When InSbSe (Pm, monoclinic) is calculated with r2SCAN+rVV10, the compression modulus is 22 GPa.
We ran DFT-LDA on BaNiO3 (P63cm) and found that its compression modulus is 91 GPa.
When NdCs2IO6 (Fm-3m, cubic) is calculated with r2SCAN+rVV10, the compression modulus is 117 GPa.
We ran r²SCAN on Sn5AuAg2P6 (Cm, monoclinic) and found that its compression modulus is 62 GPa.
When BiThLaTe (P4/nmm, tetragonal) is calculated with r²SCAN, the compression modulus is 65 GPa.
We ran r²SCAN on V2AgLiTe3 (P6_3mc, hexagonal) and found that its compression modulus is 57 GPa.
Measurements on HfC (Fm-3m) find a bulk modulus of 241 GPa (298 K). When B1 HfC is calculated with r²SCAN, the compression modulus is 246 GPa.
We ran r²SCAN on LiCa3Al6O12 (Cmm2) and found that its compression modulus is 45 GPa.
When RuN3F2 (P-1) is calculated with r2SCAN+rVV10, the compression modulus is 23 GPa.
When CoFeMn4As4 (I222, orthorhombic) is calculated with r²SCAN, the compression modulus is 44 GPa.
When Rb6Mn2ZrO2F10 (I4/mmm) is calculated with r2SCAN+U+rVV10, the compression modulus is 58 GPa.
When GaInO3 II is calculated with r²SCAN, the compression modulus is 198 GPa.
We ran r2SCAN+U on BeMoO4 (I-4) and found that its compression modulus is 7 GPa.
We ran r²SCAN on Au3Rb2 (Immm, orthorhombic) and found that its compression modulus is 37 GPa.
When Au2CaO6 (P-31m, trigonal) is calculated with r²SCAN, the compression modulus is 108 GPa.
When GaIn2Pd2 (P-3m1, trigonal) is calculated with r²SCAN, the compression modulus is 113 GPa.
We ran r²SCAN on Ti3Al2MgO10 (P-1, triclinic) and found that its compression modulus is 197 GPa.
When TaAg2RbTe4 (Pna2_1, orthorhombic) is calculated with r²SCAN, the compression modulus is 13 GPa.
We ran r2SCAN+rVV10 on Be2ZnSe3 (I-4m2, tetragonal) and found that its compression modulus is 76 GPa.
We ran r²SCAN on PbTh2O2 (I4/mmm) and found that its compression modulus is 109 GPa.
When CdSb-type ZnAs is calculated with r2SCAN+rVV10, the compression modulus is 76 GPa.
When AuTlGeTe3 (I422, tetragonal) is calculated with r²SCAN, the compression modulus is 19 GPa.
We ran r²SCAN on Ir8V3NbSc4Sb8 (P-4, tetragonal) and found that its compression modulus is 161 GPa.
We ran r²SCAN on FeW4B4 (C2/m, monoclinic) and found that its compression modulus is 343 GPa.